First-principles data

Calculations on Ga-site In (In_{Ga}) (site 2 of 6) in Ga6P5Sb (space group P3m1, trigonal) (on 1 of 24 sublattice sites) with r2SCAN+rVV10 yield a calculated energy of the lowest unoccupied state relative to the highest occupied state of 0.000 eV. With r2SCAN, we obtain for a film with its surfaces parallel to the (001) planes of Au4Ag3In2 (film thickness ~8 Å, plane indexed on the ordered lattice, Ni replacing the outermost Ag atoms) an E_vac − E_F of 4.35 eV. With HSE06, we obtain for Hf3NbN4 (space group R-3m, rhombohedral) a calculated band-gap energy of 0.00 eV. Calculations on Nb-site As (As_{Nb}) in β-niobium hemicarbide (on 1 of 18 sublattice sites) with rev-vdW-DF2 (remark: doubtful: it includes the strain energy of another functional's geometry) yield a substitution energy E_sub of 3.49 eV. With r2SCAN+SOC, we obtain for LaGa (space group Cmcm, orthorhombic) a calculated band-gap energy of 0.00 eV. With PBEsol, we obtain for S-site I (I_{S}) (site 3 of 3) in wurtzstannite copper zinc tin sulphide (on 1 of 16 sublattice sites) a largest local spin magnetic moment μ_spin of 0.115 μB. Calculations on TaVP2O10 (space group P4mm, tetragonal) with PBEsol yield a heat of formation of -2.48 eV atom⁻¹. With r2SCAN, we obtain for an ultrathin sheet of MnNiSTe (space group R3m, rhombohedral) (1L nanosheet) (remark: doubtful) a N(E) within ~0.2 eV of E_F of 0.385 states/eV per atom, a near-E_F spin polarization of 53.51 % and a largest local spin magnetic moment μ_spin of 4.077 μB. Calculations on Si substituting for O in cubic Sc2O3 (space group Ia-3) (1 in 24) with r2SCAN yield a substitution energy E_sub of 9.70 eV. Calculations on a neutral vanadium-on-Ir antisite defect in V7Ir (space group I4/mmm, tetragonal) (32 atoms per supercell) with HSE06 yield a N(E) within ~0.4 eV of E_F of 0.895 states/eV per atom. Calculations on P-site Se (Se_{P}) in BaPt2P (space group I41/amd, tetragonal) (on 1 of 8 sublattice sites) with r2SCAN yield a substitution energy E_sub of 0.12 eV. Calculations on Ag-site Ni (Ni_{Ag}) in KNa2Ag3P2 (space group R-3m, rhombohedral) (on 1 of 12 sublattice sites) with PBEsol (remark: doubtful: the moment doesn't fit the electron count, so bands are partly filled on this k-mesh) yield a net spin magnetisation per cell of 0.707 μB and a largest local spin magnetic moment μ_spin of 0.423 μB. With r2SCAN, we obtain for Hf2CuNi5 (space group Pmm2) a calculated band-gap energy of 0.00 eV. Calculations on the neutral Al vacancy (V_{Al}) in Ti2Co3Al (space group P4/mmm, tetragonal) (supercell size: 24 atoms, reference: pure elements) with PBEsol yield an energy of formation of 2.97 eV. Calculations on Ta-site Pt (Pt_{Ta}) in M-type gadolinium orthotantalate (on 1 of 4 sublattice sites) with PBEsol yield a calculated largest gap near E_F of 1.726 eV and a calculated energy of the lowest unoccupied state relative to the highest occupied state of 0.231 eV. With AM05, we obtain for CsMgInAs2 (space group C2/m, monoclinic) a mean atomic volume of 32.7 Å³ per atom. With r2SCAN+SOC, we obtain for a neutral Ge-on-Si antisite defect (Ge_{Si}) (next to 4 Ge) in Ge3Si2 (space group C2/c, monoclinic) (50-atom simulation cell, Ge-rich chemical potentials) (remark: doubtful: it includes the strain energy of another functional's geometry) an energy of formation of 0.01 eV. Calculations on LaYAg2 (space group P4/mmm, tetragonal) with HSE06 yield a calculated band-gap energy of 0.00 eV. With PBEsol, we obtain for V2W (space group Fd-3m) an incompressibility of 251 GPa. With r2SCAN, we obtain for Mn substituting for Fe in Cr3Fe3GeAs2 (space group P31m) (1 in 9) (remark: doubtful: it includes the strain energy of another functional's geometry) a substitution energy E_sub of -0.05 eV. With HSEsol+SOC, we obtain for Ag2In3Sn2 (space group C2/m, monoclinic) (remark: doubtful) a N(E) within ~0.2 eV of E_F of 0.409 states/eV per atom. With LDA, we obtain for an InAlAsSb(11-20) slab (space group R3m, rhombohedral) (d_slab = 4.3 Å) an ionisation energy of 5.32 eV. With SOGGA, we obtain for an YCuS2(100) slab (space group Pnma, orthorhombic) (d_slab = 19.9 Å) (remark: doubtful: it includes the strain energy of another functional's geometry) a surface energy σ of 0.57 J/m^2. With WC, we obtain for Ta2Ru (space group I4/mmm, tetragonal) a N(E) within ~0.2 eV of E_F of 0.893 states/eV per atom and a ⟨v_F⟩ of 3.827 10⁵ m/s.